[ωB97X-D3(BJ)] transition state of the gas-phase abstraction Rh(cod)Cp + OH → Rh(cyclo[CH2CH2CHCHCH2CHCHCH])Cp + H2O, doublet path; cod: 1,5-cyclooctadiene: absolute value of the imaginary frequency = 1527 cm^-1, length of the additional Rh-O bond between the two reactants = 2.39 Å, Rh-O Mayer bond order (extra bond between the reactants) = 0.38, Hirshfeld group charge Q of the atoms originating from the first reactant = 0.26 e, integrated spin density on the atoms of reactant 1 = 0.87
[ωB97X-D3(BJ)] transition state of the gas-phase protolysis MoH2Cp2 + HCl → MoH2CpCl + CpH, singlet path: absolute value of the imaginary frequency = 274 cm^-1, Hirshfeld group charge Q of the atoms originating from the first reactant = 0.52 e
[ωB97X-D3(BJ)] the transition state of the gas-phase oxidative addition IrCp(CO) + SiH2Cl2 → Ir(SiH2Cl)CpCl(CO), triplet path: absolute value of the imaginary frequency = 66 cm^-1, Hirshfeld group charge Q of the atoms originating from the first reactant = 0.37 e, integrated spin density on the atoms of reactant 1 = 1.47
[ωB97X-D3(BJ)] transition state of the gas-phase addition Ta((CH3)3CN)(N(CH3)2)3 + SiH4 → TaH(SiH3NC(CH3)3)(N(CH3)2)3, singlet path: absolute value of the imaginary frequency = 168 cm^-1, length of the additional Ta-Si bond between the two reactants = 2.90 Å, Ta-Si Mayer bond order (extra bond between the reactants) = 0.30, Hirshfeld group charge Q of the atoms originating from the first reactant = 0.22 e
[ωB97X-D3(BJ)] the transition state of the gas-phase protolysis MoH2Cp2 + HI → MoH2CpI + CpH, singlet path: absolute value of the imaginary frequency = 323 cm^-1, length of the additional Mo-H bond between the two reactants = 2.33 Å, Mo-H Mayer bond order (extra bond between the reactants) = 0.13, Hirshfeld group charge Q of the atoms originating from the first reactant = 0.57 e
[ωB97X-D3(BJ)] the transition state of the gas-phase oxidative addition MoCl4 + N2H4 → Mo(NH2)2Cl4, singlet path, step 1 of 2 (remark: spin-contaminated): absolute value of the imaginary frequency = 138 cm^-1, Hirshfeld group charge Q of the atoms originating from the first reactant = -0.34 e, magnitude of the net spin population on the first reactant's atoms = 0.03
[ωB97X-D3(BJ)] transition state of the gas-phase reaction Hf(CH3O)(MeCp)2(CH3) + Si(NH2)4 → Hf(NHSi(NH2)3)(MeCp)2(CH3) + CH3OH, singlet path; second reactant: a molecular model of an amino group; surface modeled: silicon nitride: absolute value of the imaginary frequency = 535 cm^-1, Hirshfeld group charge Q of the atoms originating from the first reactant = 0.05 e
[ωB97X-D3(BJ)] transition state of the gas-phase reaction MoO2Br2 + HOSiH2OSiH2OH → MoO(OSiH2OSiH2OH)(OH)Br2, singlet path; path: proton relay through the neighboring OH; second reactant: a molecular model of a pair of neighbouring silanols; surface modeled: silica: absolute value of the imaginary frequency = 391 cm^-1, Hirshfeld group charge Q of the atoms originating from the first reactant = -0.15 e
[ωB97X-D3(BJ)] transition state of the gas-phase reaction Hf(CH3)2Cp2 + cyclo[OSiH2OSiH2OSiH2] → Hf(OSiH2OSiH2OSiH2(cyclo[CHCHCHCHCH]))(CH3)2Cp, singlet path; second reactant: a molecular model of a siloxane ring of three Si; surface modeled: silica (remark: another of the model's groups binds in the highest saddle, which may lie too low): absolute value of the imaginary frequency = 124 cm^-1, length of the additional Hf-Si bond between the two reactants = 2.98 Å, Hf-Si Mayer bond order (extra bond between the reactants) = 0.19, length of the additional Hf-H bond between the two reactants = 2.26 Å, Hf-H Mayer bond order (extra bond between the reactants) = 0.17, length of the additional C-Si bond between the two reactants = 2.50 Å
[ωB97X-D3(BJ)] transition state of the gas-phase reaction MoH2Cp2 + SiH3OSiOSiH3 → MoH(SiH(OSiH3)2)Cp2, singlet path; second reactant: a molecular model of a twofold Si, which is a silylene; surface modeled: silica: absolute value of the imaginary frequency = 218 cm^-1, length of the additional C-Si bond between the two reactants = 2.62 Å, C-Si Mayer bond order (extra bond between the reactants) = 0.17, Hirshfeld group charge Q of the atoms originating from the first reactant = 0.03 e
[ωB97X-D3(BJ)] transition state of the gas-phase ligand exchange Rh(C2H4)2Cp + Al(CH3)3 → Rh(C2H4)2(CH3) + Al(CH3)2Cp, singlet path, step 2 of 2: absolute value of the imaginary frequency = 93 cm^-1, length of the additional Rh-Al bond between the two reactants = 2.47 Å, Rh-Al Mayer bond order (extra bond between the reactants) = 0.37, Hirshfeld group charge Q of the atoms originating from the first reactant = 0.11 e
[ωB97X-D3(BJ)] the transition state of the gas-phase reaction Al(CH3)3 + Si(NH2)4 → Al(NHSi(NH2)3)(CH3)2 + CH4, singlet path; second reactant: a molecular model of an amino group; surface modeled: silicon nitride: absolute value of the imaginary frequency = 1520 cm^-1, length of the additional Al-H bond between the two reactants = 1.77 Å, Al-H Mayer bond order (extra bond between the reactants) = 0.20, Hirshfeld group charge Q of the atoms originating from the first reactant = -0.03 e
[ωB97X-D3(BJ)] transition state of the gas-phase oxidative addition Ir(MeCp) + NH3 → IrH(MeCp)(NH2), triplet path: absolute value of the imaginary frequency = 1318 cm^-1, Hirshfeld group charge Q of the atoms originating from the first reactant = -0.06 e, integrated spin density on the atoms of reactant 1 = 1.62
[ωB97X-D3(BJ)] transition state for the abstraction channel leading to Ir(CO)₄ + CH₄ in the gas-phase reaction of IrH(CO)₄ with CH₃, doublet path: absolute value of the imaginary frequency = 219 cm^-1, Hirshfeld group charge Q of the atoms originating from the first reactant = -0.02 e, integrated spin density on the atoms of reactant 1 = 0.19
[ωB97X-D3(BJ)] transition state of the gas-phase silylation Pt(acac)2 + SiH4 → Pt(SiH3)(acac) + Hacac, singlet path, step 1 of 2; Hacac: acetylacetone (enol), acac: acetylacetonate: absolute value of the imaginary frequency = 287 cm^-1, length of the additional Pt-H bond between the two reactants = 1.90 Å, Pt-H Mayer bond order (extra bond between the reactants) = 0.21, Hirshfeld group charge Q of the atoms originating from the first reactant = 0.04 e
[ωB97X-D3(BJ)] transition state of the gas-phase protolysis Pt(CH3)2(cod) + HCOOH → Pt(HCOO)(CH3)(cod) + CH4, singlet path; cod: 1,5-cyclooctadiene: absolute value of the imaginary frequency = 1024 cm^-1, Hirshfeld group charge Q of the atoms originating from the first reactant = 0.39 e